DFT results

Crystal	Space group	Case	Functional	Computed E_g [eV]
Ir3Li3Si2SnTi3	Imm2	+2.25% biaxial strain parallel to (100)	hybrid DFT (HSE06)	1.7